Calculated properties

r2SCAN predicts that a H interstitial (H_i) in cubic boron monoarsenide (F-43m, No. 216) (charge -1, C3v symmetry, local vibrational mode: the 4th highest of 4, mostly of atoms other than the defect's H, in a phonon gap) (remark: its lab check passed, but had no case like this) has a H→D isotope shift of the defect's harmonic vibrational frequency of -9.4 1/cm, a harmonic isotopic frequency ratio ω_H/ωD (D substituted for the H atom of the defect) of 1.025 and a harmonic frequency shift Δω for ¹⁰B relative to ¹¹B at a boron site 1.20 Å away from the defect's hydrogen of 15.4 1/cm.
PBEsol gives polar orthorhombic (Pca21) HfO2 with Gd on 6.25% of the cation sites and compensating vacancies on 1.56% of the O sites ((111) film at +2% biaxial strain, one quasi-random Hf30Gd2O63 cell, uniform polarization reversal through the tetragonal structure) (remark: not checked against measurements; the tetragonal structure is no minimum here, so the path may pass by others) a polarization switching barrier of 50.3 meV per formula unit, an energy of the switched state referenced to the as-built state, dopants staying on the same sites of 16.2 meV per formula unit and a Ps = ΔP/2 along the c axis of 44.1 μC cm⁻².
r2SCAN gives a Ga atom (bonded to 4 O; 2.94 Å from the defect) at an O vacancy holding two H (charge 0; as two H on metals; the missing O was bonded to 1 In, 1 Ga and 2 Zn; nearest metals Zn at 1.9 Å, Zn at 2.0 Å, In at 2.2 Å, Ga at 2.3 Å and Ga at 3.6 Å) in amorphous 1:4:1 indium-gallium-zinc oxide (remark: not checked against measurements; a learned potential made the glass; includes a lasting rearrangement of the glass; with the core hole its sign may differ) an initial-state ΔBE(Ga 1s) vs. the Ga mean in the defect-free film of -0.03 eV and an initial-state Ga 1s core-level shift (CLS) from the same atom's binding energy in the pristine structure of 0.00 eV.
r2SCAN with semicore states predicts that an O atom (bonded to 4 In at 2.09 to 2.32 Å) in amorphous In-Zn oxide (In:Zn = 1:1) (defect-free, quenched sample 5) (remark: such values missed their lab check; a learned potential made the glass) has a ¹⁷O quadrupolar coupling constant C_Q of 2.62 MHz.
HSE06 gives a complex of a Ge dopant on an Al site and a Zn dopant on an Al site (Ge_Al–Zn_Al) in α-aluminium oxide (R-3c, No. 167) (charge +1, spin 1/2, about C1 symmetry, nucleus: O with 3 Al at 1.87 to 1.94 Å and 1 Zn at 2.08 Å, 2.58 Å from the atom with the most spin) a net p-electron spin within the atom's projector augmented-wave sphere of 0.185 electrons.
LAK on r2SCAN geometries predicts that 3C-SiC (F-43m) with Tl on 1.56% of the C sites (7.6×10²⁰ cm⁻³) (periodic array of neutral dopants, at the undoped r2SCAN lattice, no spin-orbit coupling) (remark: not checked against measurements) has a ΔE on doping, lowest split VBM level (majority spin) of -0.116 eV, a spectral weight of the lowest component of the split valence band maximum in the majority-spin channel of 88 %, a dopant-induced shift ΔE of the second-lowest sublevel of the majority-spin valence-band edge of 1.707 eV and a spectral weight of the second-lowest-energy component of the split valence band maximum in the majority-spin channel of 8 %.
LAK ΔSCF on r2SCAN geometries predicts that an O atom (neighbours Ga at 1.92 Å (which has 4 O), Zn at 1.93 Å (4 O), Zn at 2.10 Å (4 O), Zn at 2.13 Å (4 O)) in amorphous GaZnO_x (Ga/Zn = 1/5) (defect-free, quenched sample 5) (remark: not checked against measurements; a learned potential made the glass) has an O 1s XPS binding energy shift vs. the mean over O atoms in the defect-free film of 0.14 eV.
r2SCAN+rVV10//rev-vdW-DF2 gives Si-terminated NbSi2(10-12) with 9.1 Cl per nm² preadsorbed plus a further adsorbed Cl atom (1.53 nm² cell) (remark: the same calculation in rev-vdW-DF2 missed its lab check on clean surfaces; the surface itself rearranges; the layer rearranges into a higher form than its reference, and a lower one may exist; the layer has a lower arrangement that the search missed; the search may have missed a lower arrangement of the layer; may include a further rebuilding of the surface) an Ead (negative = bound) of -3.53 eV and a change in E_ads with respect to the pristine surface (positive = less strongly bound) of 0.28 eV.
HSE06 on r2SCAN geometries gives an H atom (neighbours Ga at 1.58 Å (which has 3 O); nearest O at 2.79 and 2.84 Å) at an O vacancy holding one H (charge 0; as H on metal; the missing O was bonded to 3 Ga; nearest metals Ga at 2.2 Å, Ga at 2.3 Å, Ga at 2.4 Å, Ga at 2.7 Å and Zn at 3.0 Å) in amorphous GaZnO_x (Ga/Zn = 2/1) (remark: not checked against measurements; a learned potential made the glass; this form is never the stable one in HSE06) a one-third of the trace of the ¹H hyperfine tensor of 30.2 MHz, a smallest-magnitude principal value of the ¹H hyperfine tensor of 26.7 MHz, a second-strongest principal hyperfine coupling to the hydrogen-1 nucleus of 28.4 MHz and a largest-magnitude principal value of the ¹H hyperfine tensor of 35.5 MHz.
B3LYP-D4/C-PCM gives the second transition state in the aqueous cleavage of the Si-H bond of Si(SiH3)3-H (a cluster model of silicon) by F⁻ (4 further explicit waters, etchant at 1 mol/L, associative path; at this point: Si-H breaks and H transfer) an interatomic distance r(Si-H) for the bond to the departing group of 2.294 angstrom and an imaginary-mode frequency νi (magnitude) of 98 1/cm.
HSE06 gives a complex of a substitutional N impurity and a substitutional Se impurity (N_Si–Se_Si) in c-elemental silicon (charge 0, spin 1/2, about C3v symmetry, nucleus: Si with 1 N at 1.83 Å and 3 Si at 2.36 to 2.43 Å, 4.62 Å from the atom with the most spin, mean of 3 alike) (remark: the cell is far too small for this state; sensitive to the k-mesh; rough, as it's sensitive to the k-mesh; the isotropic part lacks core polarization) an isotropic part of the ²⁹Si hyperfine tensor of -4.32 MHz and an axial spin-dipolar term b of the ²⁹Si A-tensor (A∥ = a_iso + 2b) of -1.11 MHz.
HSE06-D3(BJ)//r2SCAN+rVV10 predicts that the reaction Zn (adatom) + Ga (top layer) → Zn (top layer) + Ga (adatom) (an adatom's exchange into the top layer) on clean (110) surface of GaP (1.25 nm² cell) (remark: not checked against measurements) has an activation energy of the reverse reaction of 1.45 eV.
LAK on r2SCAN geometries predicts that an O atom (bonded to 1 In and 2 Ga at 1.85 to 2.13 Å) in amorphous InGaO_x (In/Ga = 1/2) (defect-free, quenched sample 6) (remark: such values missed their lab check; a learned potential made the glass) has a ¹⁷O quadrupolar coupling constant C_Q of 4.53 MHz.
r2SCAN gives an additional atom of aluminum in niobium diboride (NbB2) (P6/mmm, No. 191) (having taken the site of one B, which it pushed off) an Al magnetic moment of 0 Bohr magnetons, a V_rel of 21.0 Å3, a nearest Al–B separation of 2.00 angstrom and a nearest Al–Nb separation of 2.60 angstrom.
r2SCAN molecular dynamics gives the recoil ejection of Cl from the surface of Cl/Cu(110) at a coverage of 16.7 atoms/nm² (kick along the outward normal to the Cl atom, which has 2 Cl-Cu bonds to the surface and lies 2.61 Å below the highest atom, 0.72 nm² cell at 0 K) (remark: this method missed its lab check on differences between elements' cohesive energies; the fragment may still share charge with the slab where its flight was stopped; it probably has to squeeze past another atom; from the kinematics of one elastic head-on hit from behind, so not a sputtering threshold) an incident He ion energy Ei at which T_max reaches the recoil threshold of 15.3 eV, an incident Ne ion energy Ei at which T_max reaches the recoil threshold of 6.03 eV, an incident Ar ion energy Ei at which T_max reaches the recoil threshold of 5.59 eV, an incident Kr ion energy Ei at which T_max reaches the recoil threshold of 6.67 eV, an incident Xe ion energy Ei at which T_max reaches the recoil threshold of 8.32 eV and a lowest primary electron energy able to impart the threshold recoil of 83.3 keV.
HSE06 gives interstitial H at the (-111) twin boundary in monoclinic HfO2 (charge +1, one solute atom per 1.32 nm²) (remark: not checked against measurements; no finite-size charge correction; the two grains differ in potential) a lowest segregation energy relative to an interstitial site in bulk HfO2 (negative = favored) of -0.87 eV.